Calculated properties

Th6As2P3S in C2/m by r2SCAN+rVV10 => Fermi-level density of states 0.53 per eV per atom